Simulation summary

Calculations on Cd substituting for Al (next to 5 Al, 8 Cu and 1 Zr) in ZrCu7Al5 (Cm) (1 in 10) with r2SCAN+rVV10 yield a substitution energy of 1.02 eV. With hybrid DFT (HSE06), we obtain for Cd substituting for V in A15 V3Pd (Pm-3n) (1 in 24) a substitution energy of 0.90 eV. With DFT-PBEsol, we obtain for Al substituting for Ge (4-fold site) in Y2Co4GaGe3 (C222) (1 in 9) a substitution energy of 0.25 eV. With DFT (r2SCAN), we obtain for a nickel dopant on a gold site (next to 1 Au, 4 Bi, 4 Cu and 1 Sn) in BiSnCu2Au2 (I4mm, tetragonal) (sublattice concentration 1/10) a substitution energy of 0.20 eV. Calculations on As substituting for Sn (site 2 of 8) in Sn8Ge3Si5 (Pm) (1 in 16) with DFT (r2SCAN) yield a substitution energy of 0.08 eV. Calculations on a ruthenium dopant on a silicon site in orthorhombic SiSe2 (sublattice concentration 1/12) with DFT (r2SCAN) (remark: doubtful: it includes the strain energy of another functional's geometry) yield a substitution energy of 2.18 eV. With PET-OMat-S+D3(BJ) (machine-learned potential), we obtain for a tellurium dopant on a tin site in 4H-SnS2 (P63mc, hexagonal) (sublattice concentration 1/18) a substitution energy of 1.56 eV. With DFT (r2SCAN), we obtain for Hg substituting for Cu (site 1 of 2) in Cu2InAlS3Se (P1) (1 in 8) a substitution energy of 1.79 eV. With hybrid DFT (HSE06), we obtain for a bismuth dopant on a sulfur site in metacinnabar (HgS) (sublattice concentration 1/16) a substitution energy of 2.26 eV. With DFT (r2SCAN), we obtain for Ga substituting for Mo in Mg2Mo3O8 (P63mc) (1 in 6) (remark: doubtful: a label or description may not fit the structure that was computed) a substitution energy of 1.15 eV. With DFT-PBEsol, we obtain for a boron dopant on a germanium site in ordered Sn0.5Ge0.5O2 (Cmmm, orthorhombic) (sublattice concentration 1/8) a substitution energy of 2.52 eV. Calculations on a platinum dopant on a nickel site in Ni2PTe2 (P63/mmc, hexagonal) (sublattice concentration 1/12) with r2SCAN+D3(BJ) yield a substitution energy of 0.00 eV. Calculations on a germanium dopant on an arsenic site in ordered In0.8Al0.2P0.6As0.4 (Cm, monoclinic) (sublattice concentration 1/6) with DFT-PBEsol (remark: doubtful) yield a substitution energy of 1.36 eV. With optPBE-vdW, we obtain for a manganese dopant on a tungsten site in hexagonal WC (sublattice concentration 1/18) (remark: doubtful: it includes the strain energy of another functional's geometry) a substitution energy of 1.05 eV. With SevenNet-0 (machine-learned potential), we obtain for a bromine dopant on a selenium site in Ag2Ba2SeTeF2 (P4mm, tetragonal) (sublattice concentration 1/4) a substitution energy of -0.79 eV. With r2SCAN+rVV10, we obtain for a palladium dopant on a nickel site in O1-NiO2 (P-3m1, trigonal) (sublattice concentration 1/18) a substitution energy of 1.70 eV. With r2SCAN+SOC, we obtain for a bismuth dopant on a tellurium site (site 2 of 4) in ordered Cd0.8Zn0.2S0.2Te0.8 (Cm, monoclinic) (sublattice concentration 1/12) (remark: doubtful: it includes the strain energy of another functional's geometry) a substitution energy of 1.93 eV. Calculations on V substituting for Al (site 2 of 2) in D022 TiAl3 (I4/mmm) (1 in 27) with DFT (r2SCAN) yield a substitution energy of 1.21 eV. With hybrid DFT (HSE06), we obtain for Co substituting for Rh in Mg2RhBiO6 (R3) (1 in 4) (remark: doubtful: it includes the strain energy of another functional's geometry) a substitution energy of -0.39 eV. Calculations on Cd substituting for Sc in Li2ScMnS4 (P2/m) (1 in 4) with vdW-DF-cx (remark: doubtful: it includes the strain energy of another functional's geometry) yield a substitution energy of 4.50 eV. With DFT (r2SCAN), we obtain for an indium dopant on a zinc site (site 2 of 2) in Zn3La4Si5 (P-6m2, hexagonal) (sublattice concentration 1/9) (remark: doubtful) a substitution energy of 0.29 eV. With PET-MAD-S 1.6 (machine-learned potential), we obtain for a tantalum dopant on a molybdenum site in MoNbSi2C4 (P3m1, trigonal) (sublattice concentration 1/4) a substitution energy of -1.02 eV. With GAM, we obtain for a scandium dopant on a hafnium site in PdHfSi (Pnma, orthorhombic) (sublattice concentration 1/8) a substitution energy of 0.75 eV. With DFT (r2SCAN), we obtain for Mo substituting for W (next to 1 C and 5 N) in NbW3CN3 (Cm) (1 in 9) a substitution energy of -0.44 eV.